Pb5STe4 [I4/mmm, #139] (+1.5% biaxial strain in the (001) plane) was studied in r²SCAN, where its effective mass of electrons equals 0.25 m_0.
Hf2Cd [I4/mmm, #139] was studied in GGA-PBE (remark: doubtful: it includes the strain energy of another functional's geometry), where its enthalpy of formation equals -0.07 eV/atom.
Pd2AuAgZn2 [P-6m2, #187] (on the lattice of Li2AuAgZn2) was studied in GGA-PBE, where its density of electronic states g(E) within roughly 0.2 eV on either side of the Fermi level equals 0.334 states/eV per atom.
InGaSe2 [R3m, #160] (+1% biaxial strain in the (0001) plane) was studied in PBE+D3(BJ), where its minimum optical phonon frequency ω_min at the Γ point (imaginary modes negative) equals 46.16 cm-1.